Simulation summary

We ran harmonic transition-state theory on optB88-vdW//rev-vdW-DF2 on the reaction N2O* → N2* + O* on Ir(111) precovered with 1.9 (Cp) per nm² (1.61 nm² cell) (remark: the same calculation in rev-vdW-DF2 missed its lab check on clean surfaces' barriers; the layer rearranges into a lower form than its reference; the layer has a lower arrangement that the search missed; counts from the reactant's rearranged layer; the top may be too high, as its layer is in a higher form than the reactant's) and found that its log10 of the forward rate constant in s⁻¹ at 200 °C is 12.2, its log10 of the forward rate constant in s⁻¹ at 300 °C is 12.4 and its log10 of the forward rate constant in s⁻¹ at 400 °C is 12.5. We ran harmonic transition-state theory on optB88-vdW//rev-vdW-DF2 on the reaction Ru(C6H6)(tmm)* → Ru(CH2C(CH)CH2)(C6H6)* + H* on Ru(0001) precovered with 10.1 H per nm² (1.59 nm² cell, tmm: trimethylenemethane) (remark: the same calculation in rev-vdW-DF2 missed its lab check on clean surfaces' barriers; the search may have missed a lower arrangement of the layer; may be too fast, as any rise to the separated fragments isn't counted) and found that its log10 of the forward rate constant in s⁻¹ at 200 °C is 7.8, its log10 of the forward rate constant in s⁻¹ at 300 °C is 8.6 and its log10 of the forward rate constant in s⁻¹ at 400 °C is 9.3. When dissociation of adsorbed Rh(cyclo[CH₂CHCHCHCHCH]) into Rh* and cyclo[CH₂CHCHCHCHCH]* on Rh(100) is calculated with harmonic transition-state theory on optB88-vdW//rev-vdW-DF2 (remark: the same calculation in rev-vdW-DF2 missed its lab check on barriers; a bond is so stretched that an adsorbate may be little more than its pieces), the log10 of the forward rate constant in s⁻¹ at 200 °C is 9.7, the log10 of the forward rate constant in s⁻¹ at 300 °C is 10.2 and the log10 of the forward rate constant in s⁻¹ at 400 °C is 10.6.